First-principles data

Compound, Symmetry, Case, Theory, Remark, Result
a-In–Ga–Zn–O with cation ratio In:Ga:Zn = 1:3:6, -, "O atom (bonded to 2 In and 2 Zn; 3.87 Å from the defect) at an O vacancy (charge +2; the missing O was bonded to 3 In and 1 Zn; nearest metals Zn at 2.4 Å, In at 2.4 Å, In at 2.5 Å, In at 2.7 Å and In at 2.9 Å)", r²SCAN, such values missed their lab check; a learned potential made the glass; includes a lasting rearrangement of the glass, ¹⁷O QCC (C_Q) -2.95 MHz; electric-field-gradient (EFG) asymmetry η 0.77
P on Si's site with added H near the interface of HfO2/SiO2 on Si(001), -, "in the silicon, 3.1 Å away from interface 1 with SiO₂, top (001) face", HSE, one site in one model; the passivant doesn't stay bonded at the defect; not checked against measurements, "energy of the passivation reaction with respect to free H₂ molecules, for a Fermi level at the center of the Si bandgap (negative values exothermic) 0.91 eV"
the reaction CH3OH* → CH2OH* + H* on Al/Cu-terminated θ-CuAl2(101), -, -, RPBE//rev-vdW-DF2, -, Ea from the adsorbed reactant 1.89 eV; transition-state energy referenced to the vapor-phase reactant 1.64 eV
surface-hydroxylated m-HfO₂(-111) (2.3 OH_t and 2.3 OH_br per nm²), -, "surface O atom (bonded to 3 Hf, and to Si of the adsorbate; 1.4 Å below the adsorbate-free surface's top heavy atom) beside the adsorbed product of the step O-SiH2(NEt2)* + H2O → O-SiH2(OH)* + HNEt2 (earlier: SiH2(NEt2)2 binds at O-H and loses NEt2 as HNEt2), θ = 0.76 nm⁻²", HSE06 ΔSCF on r²SCAN+rVV10 geometries, "its lab check passed, but had no case like this; the product may have lower forms", "O 1s core-level binding energy (CLBE, from the surface's pre-adsorption vacuum level, aligned to one measured peak) 535.70 eV; O 1s binding energy shift relative to the substrate peak 0.50 eV"
α-PbO₂ phase of TiO₂ with 2 Al substituting for Ti and 2 Cl for O per 8-formula-unit cell, -, "most stable configuration found, fully relaxed cell", GGA-PBEsol, the same calculation in r2SCAN+rVV10 missed its lab check; the α-PbO2-type cell is partly reconstructed; these methods wrongly put other TiO2 phases below rutile; the α-PbO2-type cell's phonons weren't tested, ΔE vs. rutile -5.3 meV per formula unit
α-Al2O3, R-3c, "Be on Al's site, charge +1, spin 1, about C1 symmetry, nucleus: Al with 6 O at 1.83 to 1.99 Å, 1.87 Å from the atom with the most spin", HSE, the isotropic part lacks core polarization, ²⁷Al principal hyperfine constant Aii (smallest in magnitude) -12.1 MHz; intermediate-magnitude principal component of A(²⁷Al) -13.8 MHz; aluminum-27 A-tensor principal value with the largest magnitude -14.4 MHz
monoclinic gallium oxide, -, "K_Ga, charge +1, spin 3/2, on the Ga site with 4 O at a mean 1.84 Å, about C1 symmetry, nucleus: O with 2 Ga at 1.86 to 1.88 Å and 1 K at 2.31 Å, 3.84 Å from the atom with the most spin", r²SCAN on HSE06 geometries, "a lower, rearranged state exists", net spin within the atom's Voronoi cell 0.646 electrons
NbB2, P6/mmm, "F trapped at a vacancy of B, F next to 1 B, including the vacancy's formation, F taken from F2 gas, removed B referred to the pure element", RPBE on rescaled r²SCAN geometries, "not checked against measurements; the real crystal is probably full of vacancies, unlike this ideal one", heat of solution without zero-point correction 1.80 eV; solution energy E_sol with r²SCAN ZPE 1.85 eV
NH₂NH on C₆H₆-precovered Mo(321) (1.2 C₆H₆/nm²), -, simulation cell of 1.67 nm² in the surface plane, optB88-vdW//rev-vdW-DF2, the same calculation in rev-vdW-DF2 missed its lab check on clean surfaces; the clean surface's cell may differ in width, ΔΔE_ads vs. clean surface (positive = weaker binding) 0.13 eV
(110)-oriented silicon with hydrogen surface termination outside the reaction site, -, "band of the Si-C stretch of CH3 bonded to Si (one mode per cell) at the reacting site after the step Ga(CH3)3(g) → Ga(CH3)2* + CH3* (at two bonded surface atoms (bare Si and bare Si)), lateral cell size 1.3 nm²", r²SCAN+rVV10, not checked against measurements; the product may have lower forms, IIR per cell (E ⊥ surface) 0.2 km/mol
lone Zr ad-atom on Au(100), -, -, transition-state theory on PBEsol with r²SCAN+rVV10's prefactor, "the same calculation in r2SCAN+rVV10 missed its lab check on barriers; the adatom is metastable, as it's lower once it enters or rearranges the surface; the prefactor is assumed, and may be tenfold off", adatom-surface atom exchange rate per path at 25 °C 1.4e+11 s⁻¹
aqueous-phase reaction [Zn(H₂O)₆]²⁺ + C₆H₁₈N₄ → [Zn(C₆H₁₈N₄)(H₂O)₂]²⁺ + 4 H₂O, -, "ligand, in any protonation state: triethylenetetramine", PBE0-D3(BJ)/SMD//B3LYP-D4 with no outer waters, the same calculation in ωB97M-V/SMD missed its lab check; the method's mean absolute error on like measurements is 10.0 log units, log10 of the complex formation constant at 25 °C 26.7
WBr₅* + AlH₂* → WBr₄* + AlH₂Br* on W(110), -, -, harmonic transition-state theory on optB88-vdW//rev-vdW-DF2, "the same calculation in rev-vdW-DF2 missed its lab check on barriers; the path may rise further; a much lower path may exist; only an estimate, as no saddle converged; further bonds break past the saddle", "log10(kf/s⁻¹) at 200 °C, per site at unit coverages -24.3; log10(kf/s⁻¹) at 300 °C, per site at unit coverages -17.8; log10(kf/s⁻¹) at 400 °C, per site at unit coverages -13.2; lg(k_rev/s⁻¹) at 300 °C, site-normalised, unit coverages -26.2"
tetragonal SrTiO3, I4/mcm, "Co on Ti's site, net spin 4 μB at charge -1 and 3 μB at charge -2", HSE, depends on the cell's size; may include a distortion of the host itself; such values missed their lab check, emission linewidth at 0 K for hole capture by the -2 charge state 0.52 eV
reaction Hf(N(CH3)2)Cp(NH)* → Hf(N(CH3)2)(Cp)* + NH* on Hf/N-terminated HfN(100), -, -, harmonic transition-state theory on RPBE//rev-vdW-DF2, -, "200 °C forward rate constant, log10(k/s⁻¹) -9.4; 300 °C forward rate constant, log10(k/s⁻¹) -5.5; 400 °C forward rate constant, log10(k/s⁻¹) -2.7; lg(k_rev/s⁻¹) at 300 °C, site-normalised, unit coverages 6.6"
zircon-type hafnium silicate, -, "Ti_Hf, charge -1, spin 1/2, about D2d symmetry, nucleus: Ti with 8 O at 2.12 to 2.27 Å, part of the defect and with the most spin", r²SCAN on HSE06 geometries, -, net spin within the atom's Voronoi cell 0.921 electrons
"hexagonal wurtzite CdS (P6₃mc) containing 2.8×10²⁰ Al per cm³ on Cd sites, 1.39% of them", -, "neutral dopants in a periodic supercell, lattice constants fixed at the undoped r2SCAN+rVV10 values, without SOC", TASK on r²SCAN geometries, not checked against measurements, energy of the lowest VBM-derived level in the doped crystal relative to the undoped VBM -0.275 eV; VBM spectral weight (lowest split component) 10 %; doping-induced shift of the second-lowest sublevel of the split valence band edge 0.001 eV; second-lowest-sublevel spectral weight of the split valence band edge Ev 87 %
polar orthorhombic Hf₀.₅Zr₀.₅O₂ (space group Pca2_1) with 6.25% of the cations replaced by Y and 3.12% of the anions replaced by H, -, "fully relaxed, one Hf₁₅Zr₁₅Y₂O₆₂H₂ SQS, lowest unconstrained polarization switching pathway found for 32 f.u.", GGA-PBEsol, not checked against measurements, ΔEsw (switching barrier) 45.5 meV per formula unit
bixbyite indium oxide, Ia-3, "F_O–C_O, charge 0, spin 1/2, about C1 symmetry, nucleus: In with 5 O at 2.18 to 2.21 Å and 1 C at 2.33 Å, 2.33 Å from the atom with the most spin", HSE, this charge is never the stable one, quadrupolar coupling constant CQ of ¹¹⁵In 157 MHz; EFG asymmetry (Vxx − Vyy)/Vzz 0.28; net spin within the atom's Voronoi cell 0.057 electrons; l = 0 projected spin population in the atom's PAW sphere 0.016 electrons; p-orbital spin population in the atom's PAW sphere 0.027 electrons; atomic d spin population ρd (PAW sphere) 0.015 electrons
rock salt magnesium oxide, -, "Sn_Mg, total magnetic moment 0 μB for q = +2 and 1 μB for q = +1", HISS, one charge is never the lowest (negative U); this method missed its lab check, (+2/+1) level relative to the valence band maximum 5.57 eV; (+2/+1) level's depth below the conduction band minimum 2.24 eV
ScAl, Pm-3m, "free-standing 0.72 nm thick (110) film, 3 atomic layers", PBEsol on rescaled r²SCAN geometries, not checked against measurements, energy ΔE above the bulk crystalline phase (T = 0 K) 0.504 eV per atom; excess energy normalized by the nominal surface area at 0 K 1.53 J m-2
tantalum nitride, P-62m, "one C atom captured by the Ta monovacancy, the lowest of the inequivalent Ta sites, C next to 1 N, host N displaced off the lattice sites, including the vacancy's formation, C taken from CH4 with release of H2, removed Ta referred to the pure element", PBEsol on rescaled r²SCAN geometries, not checked against measurements; a site further from the vacancy may bind it more, heat of solution without zero-point correction 7.02 eV; solution energy E_sol with r²SCAN ZPE 6.49 eV
amorphous In-Ga oxide (In:Ga = 1:1), -, "O atom (neighbours In at 2.13 Å (which has 6 O), In at 2.14 Å (5 O), In at 2.16 Å (6 O)), defect-free, quenched sample 5, 1 eV broadening, energy scale calibrated to ZnO's measured peak", r²SCAN with half a core hole, such values missed their lab check; a learned potential made the glass, O K-edge absorption onset at a cross section of 0.25 Mb 531.21 eV; normalized first moment of the O K-edge XAS spectrum over 528–548 eV 538.23 eV; energy of the 1st of 3 peaks in the oxygen K-edge X-ray absorption spectrum 533.3 eV; O K-edge XAS peak position (peak 2 of 3) 538.2 eV; position of the 3rd of 3 oxygen K-edge X-ray absorption peaks 540.2 eV
Ta replacing Si at the (211) twin in C11b-structured MoSi₂, -, area per solute atom of 0.85 nm², r²SCAN, not checked against measurements, "Rice-Wang embrittlement energy per solute atom, signed negative for embrittlers and positive for cohesion enhancers, solute at its lowest-energy site on either fracture surface 0.81 eV; Δ(2γ_int), solute at its most stable site on either fracture surface 0.15 J m-2; ΔE_seg,surf vs substitutional site in bulk MoSi₂, most stable site on either fracture surface, negative if bound -1.93 eV"
pristine (110) face of RuO₂, -, "ordered monolayer of the carboxylic acid C5H10O2 (R-COOH → RCOO* + H*, R = butyl, H* on a surface anion), 5.1 molecules/nm², 2 per cell", rev-vdW-DF2, "this kind of calculation missed its lab check; r2SCAN+rVV10's magnetism here may be an artefact; such changes were mostly too negative; not every molecule is bonded to the surface; protons moved, so the layer isn't quite the equation's product; without spin, though the layer may be magnetic", ΔΦ -1.36 eV
amorphous In-Ga-Zn oxide (In:Ga:Zn = 2:1:3), -, "O atom (neighbours Zn at 1.98 Å (which has 4 O), Ga at 2.00 Å (5 O), Zn at 2.05 Å (4 O), In at 2.28 Å (6 O)), defect-free, quenched sample 6", r²SCAN, not checked against measurements; a learned potential made the glass, initial-state ΔBE(O 1s) vs. the O mean in the defect-free film 0.46 eV
otherwise clean AlN(10-10), -, "reaction H2O(g) + H* → OH* + H2(g) (exchange with a surface group; the molecule's H atom bonds to the surface group's H atom, and the rest of the molecule stays on the surface) at a surface Al atom, 1.23 nm² cell", transition-state theory on r²SCAN+rVV10, not checked against measurements, log10(k/s⁻¹) from the adsorbed state at 1100 °C 11.6; log10(k/s⁻¹) from the adsorbed state at 1350 °C 12.0; log10(k/s⁻¹) from the adsorbed state at 1600 °C 12.2
amorphous ZrO2 between TiN(001) electrodes with 5.2 more O per nm², -, Ti atom (bonded to 6 N at 1.78 to 2.40 Å; bonded to the added N; in the electrode's outer plane) at N on O's site (2.0 Å into the amorphous ZrO2 from the electrode's outer plane) in a stack, r²SCAN ΔSCF, atoms' shifts narrowly missed their lab check; one small model of the interface, Ti 2p binding energy shift with respect to the same atom without the defect -0.45 eV
wurtzite gallium nitride, -, "Nᵢ–As_N, total magnetic moment 1 μB for q = +2 and 0 μB for q = +1", HISS, "it has rearranged away from the named sites; one charge is never the lowest (negative U); the pair isn't bound at some charges; such barriers missed their lab check, and real ones can be far lower", "electron capture barrier Eb (classical, CCD, initial charge state q = +2) 1.33 eV; electron capture barrier from Marcus theory (initial charge state +2) 1.42 eV; Marcus barrier for hole capture in charge state +1 0.22 eV"
Ta₂AlC, P6₃/mmc, Sn_Al, RPBE on r²SCAN geometries, not checked against measurements, dissolution energy of Sn with elemental bulk Sn and Al as reference states 0.69 eV
"initially bare diamond(100), with symmetric dimers (2×1), after adsorbing 7.9 HF per nm²", -, "removal of one surface atom as CF4(g), 1.01 nm² cell", RPBE//r²SCAN+rVV10, not checked against measurements; an upper bound; r2SCAN+rVV10's magnetism here may be an artefact, "minimum removal energy over the sites sampled, any ligands coming from the surface 7.17 eV"
formation of Ta(CH₃O)₄(HCHO) and HCl from Ta(CH₃O)₅ and a free Cl atom via gas-phase abstraction, -, -, ωB97M-V//ωB97X-D3(BJ), this method missed its lab check on transition metals' reaction enthalpies, heat of reaction ΔH at 298 K -40.5 kJ/mol; Gibbs free energy of reaction at 100 °C and 1 bar -51.4 kJ/mol; Gibbs free energy of reaction at 200 °C and 1 bar -54.6 kJ/mol; Gibbs free energy of reaction at 300 °C and 1 bar -57.9 kJ/mol; Gibbs free energy of reaction at 400 °C and 1 bar -61.2 kJ/mol